First-principles data

With DFT-r2SCAN, we obtain for a Pd<sub>Ag</sub><sup>0</sup> center in Pd<sub>2</sub>AgZn (Fm-3m) (32-atom cell) a density of electronic states g(E) within roughly 0.4 eV on either side of the Fermi level of 0.235 states/eV per atom.

Calculations on a Cl<sub>O</sub> center in VOF<sub>2</sub> (P2<sub>1</sub>/c) (1 in 8) with DFT-PBEsol yield a density of electronic states g(E) within roughly 0.4 eV on either side of the Fermi level of 0.270 states/eV per atom, a spin polarization ratio near the Fermi energy of 97.87 %, a net spin magnetic moment per cell of 9 μ_B and a maximum site-projected spin moment of 1.307 μ_B.

With DFT-r2SCAN, we obtain for AgCu<sub>8</sub>In<sub>3</sub> (P3m1) a density of electronic states g(E) within roughly 0.4 eV on either side of the Fermi level of 0.297 states/eV per atom.

Calculations on a neutral C vacancy (site 1 of 2) in Nb2TiC3 (C2/m) (36-atom cell) with optB88-vdW yield a density of electronic states g(E) within roughly 0.4 eV on either side of the Fermi level of 0.318 states/eV per atom.

With DFT-PBEsol, we obtain for an In<sub>Au</sub> center in YNiAu (P2<sub>1</sub>/c) (1 in 8) a density of electronic states g(E) within roughly 0.4 eV on either side of the Fermi level of 0.672 states/eV per atom.

With OFR2, we obtain for an Al<sub>Sn</sub> center (5-fold site) in Sr<sub>2</sub>MgIr<sub>4</sub>Sn<sub>3</sub> (P-4m2) (8.33% Al) a density of electronic states g(E) within roughly 0.4 eV on either side of the Fermi level of 0.407 states/eV per atom.

With optB88-vdW, we obtain for a V<sub>Se</sub><sup>0</sup> center (next to 2 Mo and 1 Nb) in a sheet of NbMoSe<sub>4</sub> (36-atom cell) a density of electronic states g(E) within roughly 0.4 eV on either side of the Fermi level of 0.487 states/eV per atom.

Calculations on a V<sub>Si</sub><sup>0</sup> center in RhPtSi (F-43m) (48-atom cell) with DFT-HSE06 yield a density of electronic states g(E) within roughly 0.4 eV on either side of the Fermi level of 0.332 states/eV per atom.

Calculations on CrMo3C2N2 (P3m1) with DFT-PBEsol yield a density of electronic states g(E) within roughly 0.4 eV on either side of the Fermi level of 0.369 states/eV per atom.

With DFT-PBEsol, we obtain for Ba<sub>4</sub>Ag<sub>3</sub>Ga (Pmm2) a density of electronic states g(E) within roughly 0.4 eV on either side of the Fermi level of 0.804 states/eV per atom.

Calculations on an Al<sub>Ga</sub> center in Ir<sub>2</sub>InGa (P4/mmm) (1 in 8) with DFT-PBEsol yield a density of electronic states g(E) within roughly 0.4 eV on either side of the Fermi level of 0.330 states/eV per atom.

With WC, we obtain for a 2D sheet of NbMoS<sub>2</sub>Se<sub>2</sub> a density of electronic states g(E) within roughly 0.4 eV on either side of the Fermi level of 0.554 states/eV per atom.

With DFT-HSE06, we obtain for a Ti<sub>Mo</sub><sup>0</sup> center in TiMoAlN (P-3m1) (32-atom cell) a density of electronic states g(E) within roughly 0.4 eV on either side of the Fermi level of 0.398 states/eV per atom.

Calculations on a V<sub>In</sub><sup>0</sup> center (site 1 of 4) in ZnIn<sub>5</sub>Te<sub>8</sub> (C2) (28-atom cell) with DFT-HSE06 yield a density of electronic states g(E) within roughly 0.4 eV on either side of the Fermi level of 0.242 states/eV per atom.

With DFT-PBEsol, we obtain for CaLa<sub>6</sub>Te<sub>8</sub> (I4/mmm) (remark: doubtful) a density of electronic states g(E) within roughly 0.4 eV on either side of the Fermi level of 0.462 states/eV per atom.

With r2SCAN+rVV10, we obtain for a Si<sub>N</sub> center (site 2 of 4) in AlB<sub>2</sub>N<sub>2</sub>P (P3m1) (6.25% Si) a density of electronic states g(E) within roughly 0.4 eV on either side of the Fermi level of 0.083 states/eV per atom.